First-principles data

Task: estimate the r²SCAN result for Tb2Co2I in P63/mmc.
Answer: number of electrons in occupied 5d states per Tb atom 2.2, E<sub>F</sub>-referenced center of mass of the occupied Tb 5d partial DOS -2.59 eV, number of electrons in occupied 3d states per Co atom 7.8, E<sub>F</sub>-referenced center of mass of the occupied Co 3d partial DOS -2.69 eV, number of electrons in occupied 5p states per I atom 5.3 and E<sub>F</sub>-referenced center of mass of the occupied I 5p partial DOS -5.35 eV

Q: What does r2SCAN+U give for YNiPuO<sub>6</sub> in P-31c, No. 163?
A: The E<sub>f</sub> is -2.62 eV/atom.

Task: estimate the r²SCAN result for Cu<sub>2</sub>Au<sub>4</sub>Zn<sub>3</sub> in C2/m, No. 12.
Answer: elastic tensor component C<sub>44</sub> 34.8 GPa, elastic tensor component C<sub>55</sub> 34.7 GPa, elastic tensor component C<sub>66</sub> 49.3 GPa, elastic tensor component C<sub>15</sub> 5.6 GPa, elastic tensor component C<sub>25</sub> -8.6 GPa and elastic tensor component C<sub>35</sub> -2.6 GPa

Q: What does r²SCAN give for Ni<sub>3</sub>Ge in P6<sub>3</sub>/mmc, No. 194?
A: The number of electrons in occupied 3d states per Ni atom is 8.9, the E<sub>F</sub>-referenced center of mass of the occupied Ni 3d partial DOS is -1.99 eV, the number of electrons in occupied 4s states per Ge atom is 1.5, the E<sub>F</sub>-referenced center of mass of the occupied Ge 4s partial DOS is -10.04 eV, the number of electrons in occupied 4p states per Ge atom is 3.1 and the E<sub>F</sub>-referenced center of mass of the occupied Ge 4p partial DOS is -4.92 eV.